Calculated properties

reaction Zn(Me-amd)* → Zn* + Me-amd* on Rh(111), Me-amd: N,N'-dimethylacetamidinate / optB88-vdW//rev-vdW-DF2 (remark: the same calculation in rev-vdW-DF2 missed its lab check) / E_TS − E_IS, with the adsorbed reactant as initial state: 0.00 eV